Computed values

formula  case  functional  remark  high-frequency dielectric constant along a  high-frequency dielectric constant along b  ε^∞_cc
anatase TiO₂:Al,P (1 Al and 1 P at Ti sites, 16-formula-unit cell)  stress-free P1 structure, lowest-energy arrangement identified, parent anatase axes, a ≤ b  DFT (PBEsol)  the same calculation in PBEsol on the r2SCAN+rVV10 structure missed its lab check  6.45  5.99  5.62
CaHfO₃ in its perovskite form  epitaxial (110) film, 0% in-plane biaxial strain, P-1 symmetry, axes a_pc ≤ b_pc  PBEsol on r2SCAN+rVV10 geometries  this method missed its lab check  4.39  4.46  4.46
perovskite SrTiO3  (110) film at -1% biaxial strain, space group Imm2, pseudocubic axes a ≤ b  PBEsol on r2SCAN+rVV10 geometries  this method missed its lab check  6.31  6.31  6.32
(110)-oriented SrTiO₃/CaTiO₃ perovskite superlattice  1/1 cation-plane stacking, stress-free, P42mc, pseudocubic a ≤ b  DFT (LDA)  the same calculation in PBEsol on the r2SCAN+rVV10 structure missed its lab check  6.15  6.15  5.77